Simulation summary

[DFT-PBEsol] Rh (space group Fm-3m, #225), Pd_Rh–Va_Rh pair, in the lowest form on its migration path (remark: a rival form or path lies close; this method missed its lab check): trace of the relaxation volume tensor = -3.8 Å3
[DFT-PBEsol] MnP-type NiSi (space group Pnma, #62), Heᵢ, in the lowest form on its migration path (remark: not checked against measurements): trace of the relaxation volume tensor = 6.7 Å3
[DD-r2SCAN] alpha-Al₂O₃, C_O–Va_O pair, in its lowest form at each charge (remark: not checked against measurements): relaxation volume ΔV_rel of the 0 charge state = 8.0 Å3, dE_f/dε for biaxial strain in the (001) plane, tension positive, q = 0 = -134 meV/%, strain derivative of the defect formation energy for uniaxial stress along [100] (tensile strain positive), charge state 0, minimum over defect orientations = -146 meV/%, highest slope of formation energy vs. tensile strain among defect orientations, uniaxial stress along [100], charge 0 = 30 meV/%
[DFT-HSE06] 4H-SiC (space group P6₃mc, #186), Ru_Si, in its lowest form at each charge (remark: not checked against measurements): relaxation volume ΔV_rel of the 0 charge state = 5.0 Å3, dE_f/dε for biaxial strain in the (001) plane, tension positive, q = 0 = -129 meV/%, slope of defect formation energy vs. axial tensile strain, uniaxial stress in the [100] direction, q = 0 = -51 meV/%
[DFT-HSE06] zircon-type ZrSiO₄, Pᵢ, in the lowest form on its migration path (remark: a rival form or path lies close; not checked against measurements): trace of the relaxation volume tensor for q = -1, EF at the VBM = 16.0 Å3, relaxation volume at charge -1, Fermi level at the bottom of the conduction band = 11.6 Å3
[DFT-HSE06] wurtzite AlN, Zn_Al, in its lowest form at each charge (remark: not checked against measurements): relaxation volume ΔV_rel of the 0 charge state = 4.2 Å3, dE_f/dε for biaxial strain in the (001) plane, tension positive, q = 0 = -132 meV/%, slope of defect formation energy vs. axial tensile strain, uniaxial stress in the [100] direction, q = 0 = -47 meV/%
[DFT-r2SCAN] cubic CaF₂, O_F, in its lowest form at each charge (remark: not checked against measurements): trace of the relaxation volume tensor for q = -1, EF at the VBM = 5.5 Å3, relaxation volume at charge -1, Fermi level at the bottom of the conduction band = -5.3 Å3, ∂E^f/∂ε_biax, (001) plane, tensile ε > 0, q = -1, EF = VBM = -44 meV/%, slope of defect formation energy vs. tensile strain, uniaxial stress along [110], charge -1, Fermi level at the valence band edge = -12 meV/%
[DFT-PBEsol] Al (space group Fm-3m), Zn on Al's site next to a vacancy of Al, in the lowest form on its migration path (remark: a rival form or path lies close; this method missed its lab check): trace of the relaxation volume tensor = -6.8 Å3
[DFT-r2SCAN] diamond cubic Si (space group Fd-3m), Ga on Si's site next to interstitial Co, in its lowest form at each charge: relaxation volume ΔV_rel of the 0 charge state = 4.6 Å3, dE_f/dε for biaxial strain in the (001) plane, tension positive, q = 0 = -35 meV/%, strain derivative of the defect formation energy for uniaxial stress along [110] (tensile strain positive), charge state 0, minimum over defect orientations = -21 meV/%, highest slope of formation energy vs. tensile strain among defect orientations, uniaxial stress along [110], charge 0 = -12 meV/%
[DD-r2SCAN] InGaZnO₄ (space group P2/m, #10), N_O–N_O pair, with its cations ordered, in its lowest form at each charge (remark: the pair may not be bound; not checked against measurements): trace of the relaxation volume tensor for q = -2, EF at the VBM = 2.5 Å3, relaxation volume at charge -2, Fermi level at the bottom of the conduction band = -4.9 Å3, ∂E^f/∂ε_biax, (001) plane, tensile ε > 0, q = -2, EF = VBM = -155 meV/%, slope of defect formation energy vs. tensile strain, uniaxial stress along [100], charge -2, Fermi level at the valence band edge = -42 meV/%
[DD-r2SCAN] hexagonal GaN, B_Ga–B_Ga pair, in its lowest form at each charge (remark: the pair may not be bound; not checked against measurements): relaxation volume ΔV_rel of the 0 charge state = -25.4 Å3, dE_f/dε for biaxial strain in the (001) plane, tension positive, q = 0 = 511 meV/%, strain derivative of the defect formation energy for uniaxial stress along [100] (tensile strain positive), charge state 0, minimum over defect orientations = 171 meV/%, highest slope of formation energy vs. tensile strain among defect orientations, uniaxial stress along [100], charge 0 = 173 meV/%
[DFT-r2SCAN] beta-NiAl, S_Al (remark: not checked against measurements): trace of the relaxation volume tensor = 1.0 Å3, dE_f/dε for biaxial strain in the (001) plane, tension positive = -8 meV/%, formation energy change per unit tensile strain under [100] uniaxial stress = -2 meV/%